DFT results

* Mg4Se3O (space group P-43m), on the lattice of Mg4Te3O: HSE06 mean NN distance 2.401 angstrom, average Se-site bond length (4 nearest neighbors) 2.713 angstrom
* RbKO2 (space group C2/c), +2.25% uniaxial strain along [001], other dimensions held: HSE06 mean NN distance 2.115 angstrom, shortest center-to-vertex distance in the K coordination polyhedron 2.701 angstrom, longest center-to-vertex distance in the K coordination polyhedron 2.911 angstrom
* TaGe2 (space group P6_422), on the lattice of TaSi2: PBEsol mean NN distance 2.573 angstrom, average Ge-site bond length (14 nearest neighbors) 2.838 angstrom
* CuGeF6 (space group P-1), -1.5% biaxial strain in the (001) plane, other dimensions held: HSE06 mean NN distance 1.811 angstrom, shortest center-to-vertex distance in the Cu coordination polyhedron 1.932 angstrom, longest center-to-vertex distance in the Cu coordination polyhedron 1.936 angstrom
* Cu2CdGeSe4 (space group I-42m), on the lattice of Cu2CdSnSe4: r2SCAN mean NN distance 2.486 angstrom, average Ge-site bond length (4 nearest neighbors) 2.449 angstrom
* Ti4TaV3Mn2 (space group Amm2), +3% uniaxial strain along [100], other dimensions held: r2SCAN mean NN distance 2.559 angstrom, shortest center-to-vertex distance in the V coordination polyhedron 2.478 angstrom, longest center-to-vertex distance in the V coordination polyhedron 3.314 angstrom
* Al3NPAs (space group P3m1), +1% biaxial strain in the (11-20) plane, other dimensions held: r2SCAN mean NN distance 2.156 angstrom, shortest center-to-vertex distance in the P coordination polyhedron 2.307 angstrom, longest center-to-vertex distance in the P coordination polyhedron 2.365 angstrom
* tetragonal PbTiO3, +1.2% shear strain between [100] and [001]: r2SCAN mean NN distance 1.991 angstrom, shortest center-to-vertex distance in the O coordination polyhedron 1.761 angstrom, longest center-to-vertex distance in the O coordination polyhedron 1.989 angstrom
* Ti3Ir2NiAl3 (space group P-62m), +4.5% biaxial strain in the (0001) plane, other dimensions held: r2SCAN mean NN distance 2.620 angstrom, shortest center-to-vertex distance in the Al coordination polyhedron 2.475 angstrom, longest center-to-vertex distance in the Al coordination polyhedron 2.475 angstrom
* MgScIrNi (space group F-43m), on the lattice of MgScIrRh: r2SCAN mean NN distance 2.732 angstrom, average Ni-site bond length (8 nearest neighbors) 2.732 angstrom
* RhGaS (space group Pmn2_1), +2% uniaxial strain along [010], other dimensions held: HSE06 mean NN distance 2.339 angstrom, shortest center-to-vertex distance in the S coordination polyhedron 2.280 angstrom, longest center-to-vertex distance in the S coordination polyhedron 2.514 angstrom
* Sr2Ga2Al2TeS7 (space group Cm), +2.4% uniaxial strain along [100], other dimensions held: r2SCAN mean NN distance 2.416 angstrom, shortest center-to-vertex distance in the S coordination polyhedron 2.267 angstrom